DFT results

According to r2SCAN+U, the (110) surface of Zn2WO4 (space group #15) (terminated by Zn over O, from the bulk band edges) has an IP of 4.24 eV.
According to r²SCAN, the (01-1) surface of Cu2InAlSe3S (space group #1) (terminated by Cu over S, from the bulk band edges) has an IP of 5.18 eV.
According to r2SCAN+rVV10, the (001) surface of ZnIn2SnSb4 (space group #121) (terminated by half a plane of In over 2 Sb, from the bulk band edges) has an IP of 4.35 eV.
According to r²SCAN, the (010) surface of Sr2CaTeO6 (space group P21/c) (ending in O over O and SrO, from the bulk band edges) has an IP of 6.46 eV.
At the HSE level, the (100) surface of PtSnTe (space group #198) (terminated by SnTe over 2 Pt, from the bulk band edges) shows an IP of 4.88 eV.
At the HSE level, the (100) surface of Yb(H2PO2)3 (space group #12) (terminated by H over 2 H, H and P, from the bulk band edges) shows an IP of 7.17 eV.
At the HSE level, the (001) surface of MgHg2CdS4 (space group #121) (terminated by half a plane of Hg over 2 S, from the bulk band edges) shows an IP of 6.38 eV.
At the r²SCAN level, the (010) surface of lanthanum pentaphosphide (space group #11) (terminated by 2 P over P, from the bulk band edges) shows an IP of 4.93 eV.